DFT results

We ran HSE06 hybrid DFT on a nearest-neighbor Va_Si–H_i pair in 4H-silicon carbide (4H polytype, charge -1, spin 1, on the hexagonal site of Si, about C3v symmetry, nucleus: C with 3 Si at 1.83 Å, with the most spin, mean of 3 alike) and found that its ¹³C Fermi contact term a is 59.2 MHz, its ¹³C anisotropic hyperfine parameter b (A∥ = a + 2b) is 23.2 MHz, its Voronoi atomic spin population ρ is 0.520 electrons, its l = 0 projected spin population in the atom's PAW sphere is 0.025 electrons and its p-projected spin magnetization within the atom's PAW sphere is 0.267 electrons.